Acetic acid adsorbed on hydroxylated m-ZrO₂(1̄11) with 4.5 bridging OH/nm² (1.33 nm² supercell, gas pressure 10 Pa) was studied in transition-state theory on ωB97M-V//r2SCAN+rVV10 (remark: not checked against measurements; includes a rearrangement of the surface), where its base-10 logarithm of the equilibrium fractional coverage of the intact adsorbate at 250 °C, without reactions equals 0.0.